First-principles data

r2SCAN+rVV10 predicts that the reaction Si-H* + Si2H6 → Si-SiH3* + SiH4 on Si(100)-(2×1), with one H on each dimer atom (1.18 nm² cell) (remark: this method missed its lab check on barriers) has an activation barrier (from the adsorbed state) of 2.17 eV and a transition-state energy (relative to the separated reactants) of 1.83 eV.